DFT results

Crystal	Symmetry	Case	Method	Remark	Result
monoclinic HfO₂	P2₁/c	point defect Mn_Hf, total magnetic moment 4 μB for q = -1 and 5 μB for q = -2	DD-r2SCAN	-	ΔQ in the one-dimensional configuration coordinate diagram (-1/-2) 2.84 amu^½ Å; maximum atomic displacement between charge states -1 and -2 0.24 angstrom
α-quartz O₂Si	-	Hᵢ–Sn_Si complex, charge state -1	DFT (r2SCAN)	such values missed their lab check	initial-state Si 2p core-level shift (CLS, binding-energy scale) from pristine bulk for one atom in the shell 3.2 Å from the defect center, higher in value of the shell's 2 site classes -1.40 eV; initial-state Si 2p core-level binding energy shift relative to the pristine crystal for an atom 3.4 Å from the defect center -1.36 eV; initial-state O 1s core-level binding energy shift relative to the pristine crystal for an atom 3.7 Å from the defect center -0.95 eV; initial-state O 1s core-level binding energy shift relative to the pristine crystal for an atom 3.8 Å from the defect center -0.89 eV; oxygen 1s initial-state core-level shift (CLS) in binding energy with respect to the pristine crystal, for the one atom with the lower value among 2 inequivalent types 4.1 Å from the center of the defect -0.78 eV; initial-state O 1s core-level shift (CLS, binding-energy scale) from pristine bulk for one atom in the shell 4.1 Å from the defect center, higher in value of the shell's 2 site classes -0.69 eV
bare (0001) face of ruthenium	-	reaction HfCp(NMe2)3 → Hf(C5H5)(NMe2)2* + NMe2* (HfCp(NMe2)3 = (cyclopentadienyl)tris(dimethylamido)hafnium) at a full inhibitor layer of methanethiol (bound by MeSH → CH3S* + ½ H2; 6.3 per nm²), surface cell area 1.57 nm², p = 10 Pa	transition-state theory on rev-vdW-DF2//r2SCAN+rVV10	not checked against measurements; from a constrained structure, not a true saddle; the final products' energy is unknown; with estimated vibrations	log10 of the net rate per site in s⁻¹ at 150 °C, ignoring competing reactions -47.8; log10 of the net rate per site in s⁻¹ at 250 °C, ignoring competing reactions -40.0; log10 of the net rate per site in s⁻¹ at 350 °C, ignoring competing reactions -34.7
Rh(CH3CH(CH2)CH3)F adsorbed on Al/Rh-terminated RhAl(110)	-	-	rev-vdW-DF2	-	shortest adsorbate-to-substrate Rh–Al bond distance 2.35 angstrom; shortest bond from adsorbate Rh to surface Rh 2.88 angstrom; shortest adsorbate-to-substrate F–Al bond distance 1.80 angstrom; Rh-C bond length of the adsorbed species 2.03 angstrom; longest C-C bond length in the adsorbate 1.53 angstrom; C-H bond length of the adsorbed species 1.14 angstrom